Calculated properties

At the r²SCAN+rVV10 level, a self-standing CeO2(111) film of 6 cationic layers derived from the bulk Fm-3m fluorite structure (1x2 cell, bare film, Zr-doped at 1 Ce sites, cell area 102 Å², dopants at the surface cation sites) (remark: not checked against measurements) shows a ⟨ECoN⟩ of Zr of 6.1, an average bond length around zirconium of 2.180 Å, a ⟨q_Bader⟩ of Zr of 2.64 e and an average change in host bond vectors far from the dopant sites of 0.00 Å.